Formula & Case & Theory & Remark & Result \\
\hline
bare alpha-Al₂O₃ (0001) & surface Al atom (bonded to 3 O, and to C of the adsorbate; 0.3 Å above the adsorbate-free surface's top heavy atom) beside the adsorbed product of the step CCTBA → CO* + C11H10Co2O5* (CCTBA dissociates at its Co-C bond), coverage 0.73 × 10¹⁴ cm⁻² & r2SCAN ΔSCF on r2SCAN+rVV10 geometries & its lab check passed, but had no case like this; the product may have lower forms & Al 2p3/2 BE shift from the substrate signal -0.03 eV; initial-state contribution to the substrate-referenced aluminum 2p3/2 binding-energy shift -0.35 eV; final-state relaxation term in BE(Al 2p3/2) − BE(substrate Al 2p3/2) 0.32 eV \\
F-covered AlN(0001) (3 F per 4 topmost Al) & surface Al atom (bonded to 3 N and F; 1.8 Å below the adsorbate-free surface's top heavy atom; one of 3 alike) beside reacted SiMe3Cl (split into C3H9Si (on F) and Cl (on Al)), coverage 1.00 × 10¹⁴ cm⁻² & r2SCAN ΔSCF on r2SCAN+rVV10 geometries & its lab check passed, but had no case like this; the slab has an unscreened polarization field; the slab's own field lowers the top's lines by roughly 0.55 eV against the substrate's; other products may be lower & Al 2p3/2 BE shift from the substrate signal 0.93 eV; initial-state contribution to the substrate-referenced aluminum 2p3/2 binding-energy shift 0.66 eV \\